MACE-MPA-0 (machine-learned potential) run on tetragonal Al1 In1 Pt1 (I-4m2, No. 119), neutral missing In atom, biaxially strained by +3.6% in the (001) plane, supercell of 24 atoms, pure-element chemical potentials finished: E_form = 2.0 eV
PET-OMat-S (machine-learned potential) run on hexagonal Mo1 Ru6 W1 (P-6m2, No. 187), neutral antisite W on the Ru sublattice (site 2 of 2), 24-atom host supercell, chemical potentials taken from the elemental phases finished: E_form = 0.5 eV
Tersoff (force field) run on trigonal germanium (P-3m1, No. 164), neutral native Ge interstitial, 36-atom host supercell, chemical potentials taken from the elemental phases finished: E_form = 3.9 eV
DFT-PBE run on WSiC2 (P63mc), neutral C vacancy (4-fold site), 32-atom cell, from the pure elements finished: E_form = 0.4 eV
MACE-MPA-0 (machine-learned potential) run on trigonal Ga1 In2 Sb3 (P3m1, No. 156), neutral antisite In on the Ga sublattice, 24-atom host supercell, chemical potentials taken from the elemental phases finished: E_form = 0.0 eV
SevenNet-l3i5 (machine-learned potential) run on La5YO9 (P3m1), neutral La vacancy (site 4 of 5), 45-atom cell, from the pure elements finished: E_form = 11.3 eV
optB86b-vdW run on hexagonal gallium monoselenide (P-6m2, No. 187), neutral antisite Ga on the Se sublattice (site 1 of 2), supercell of 32 atoms, under gallium-rich conditions (remark: doubtful: it includes the strain energy of another functional's geometry) finished: E_form = 1.6 eV
MACE-MPA-0 (machine-learned potential) run on trigonal C2 Si1 Ti1 (P3m1, No. 156), neutral antisite Si on the C sublattice (next to 3 Si and 1 Ti), 36-atom host supercell, chemical potentials taken from the elemental phases finished: E_form = 1.4 eV